PBEsol gives monoclinic Sc₄YInN₆ (scandium yttrium indium nitride) (C2/m) a ⟨d⟩ from the Y site to its 6 NNs of 2.335 Å.

PBE predicts that monoclinic Sc₄YN₅ (scandium yttrium nitride) (C2/m) has a ⟨d⟩ from the Y site to its 6 NNs of 2.364 Å.

r2SCAN predicts that monoclinic Y₅Al₃N₈ (yttrium aluminum nitride) (C2/m) has a ⟨d⟩ from the Y site to its 6 NNs of 2.397 Å.

PBEsol gives Y2GeSiO7 (Cm) a ⟨d⟩ from the Y site to its 6 NNs of 2.260 Å.

PBEsol predicts that monoclinic GaInY₂N₄ (gallium indium yttrium nitride) (P2/m) has a ⟨d⟩ from the Y site to its 6 NNs of 2.363 Å.

PBEsol predicts that monoclinic Sc₂Y₂Al₃N₇ (scandium yttrium aluminum nitride) (Cm) has a ⟨d⟩ from the Y site to its 6 NNs of 2.323 Å.

PBEsol gives monoclinic Y₂TaNbO₈ (yttrium tantalum niobium oxide) (P2) a ⟨d⟩ from the Y site to its 6 NNs of 2.312 Å.

PBE gives monoclinic LuYTa₂O₈ (lutetium yttrium tantalum oxide) (P2) a ⟨d⟩ from the Y site to its 6 NNs of 2.313 Å.